We ran HSE06 hybrid DFT on Rb3SrNb4(PO4)8 [Cm] (remark: the magnetic order is undecided) and found that its net magnetic moment μ is 0.0 Bohr magnetons per atom. We ran r2SCAN+rVV10 on MgHgSnSe4 [I-4, no. 82] and found that its shear elastic modulus is 16 GPa and its elastic modulus (E) is 41 GPa. We ran QSGW on Bi2O2Se [I4/mmm, no. 139] and found that its theoretical band gap is 1.4 eV. When TiSn2O6 [P42/mnm, no. 136] (gap: HSE06, wavelength: 589, thickness: 500) is calculated with r2SCAN with independent particles and HSE06's gap, at 589 nm, the sub-direct-gap refractive index n(589 nm) is 2.13 and the birefringence at 589 nm (if below the direct band gap) is 0.123.